DFT-HSE06 gives the neutral v<sub>Mg</sub> defect in AgMgP (F-43m) (24-atom cell, from the pure elements) (remark: doubtful: it includes the strain energy of another functional's geometry) an E<sub>f</sub> of 2.68 eV.
r²SCAN+D3(BJ) predicts that a sheet of Sb2SeTe2 (P2/m) (3 layers) has a CBM depth below vacuum of 4.50 eV.
DFT-r2SCAN predicts that Al<sub>3</sub>Ni<sub>2</sub>Co (P4/mmm) has a mean density of states in a window of roughly ±0.4 eV centred on E<sub>F</sub> of 0.422 states/eV per atom, a spin polarisation near the Fermi level of 9.62 % and a largest local spin magnetic moment μ<sub>spin</sub> of 0.674 Bohr magnetons.
ωB97X predicts that the neutral v<sub>Br</sub> defect in AuBa<sub>2</sub>O<sub>2</sub>Br (R-3m) (24-atom cell) has a total spin magnetic moment of the cell of 1 Bohr magnetons.